Computed values

| Compound | Space group | Case | Method | Remark | Result |
|---|---|---|---|---|---|
| iron digermanide | Fmmm | +1% isotropic strain within the (001) plane | CHGNet 0.3.0 (machine-learned potential) | - | strain energy per atom 0.961 meV/atom; average in-plane stress (tensile positive) 1.004 GPa |
| Sn5Sb | Cm | sheared by +1.12% between the [010] and [100] axes | PET-OMAD-S (machine-learned potential) | - | strain energy per atom 0.138 meV/atom; shear stress 0.156 GPa |
| MnFe2Ni9 | P-3m1 | +1.5% biaxial strain in the (0001) plane, other dimensions held | MEAM (force field) | - | strain energy per atom 6.392 meV/atom; average in-plane stress (tensile positive) 5.815 GPa |
| MoW3 | Fm-3m | +1% isotropic strain within the (001) plane | optB88-vdW | - | strain energy per atom 5.337 meV/atom; average in-plane stress (tensile positive) 5.261 GPa |
| Cs2CuF6 | Fm-3m | uniaxially strained by -1% along [111] | vdW-DF-cx | doubtful | strain energy per atom 9.527 meV/atom; stress along the uniaxial loading direction (positive for tension) -0.160 GPa |
| NaInS2 | R-3m | +3% biaxial strain in the (0001) plane | PET-MAD-S 1.6 (machine-learned potential) | - | strain energy per atom 14.66 meV/atom; average in-plane stress (tensile positive) 3.587 GPa |
| WVSe2Te2 | - | nanosheet, ε_xx = +6%, other strain components zero, x ∥ shortest lattice vector | DFT-PBEsol | doubtful | strain energy per atom 18.28 meV/atom |
| InGa3Te4 | P3m1 | -2% biaxial strain in the (0001) plane | PBE+D3(BJ) | - | strain energy per atom 6.652 meV/atom; average in-plane stress (tensile positive) -1.723 GPa |
| BiCoO3 | R3c | -2% biaxial strain in the (0001) plane | MACE-MPA-0 (machine-learned potential) | - | strain energy per atom 5.551 meV/atom; average in-plane stress (tensile positive) -3.629 GPa |
| Y2Ni2BiSb | R3m | +3% isotropic strain within the (0001) plane | DFT-PBEsol | - | strain energy per atom 19.32 meV/atom; average in-plane stress (tensile positive) 4.755 GPa |
| luberoite (Pt5Se4) | - | -3% isotropic strain within the (001) plane | PET-OMat-S (machine-learned potential) | - | strain energy per atom 23.86 meV/atom; average in-plane stress (tensile positive) -6.792 GPa |
| HfZr2Ti3N6 | C2/m | -1% isotropic strain within the (001) plane | PET-OMat-S (machine-learned potential) | - | strain energy per atom 3.383 meV/atom; average in-plane stress (tensile positive) -5.014 GPa |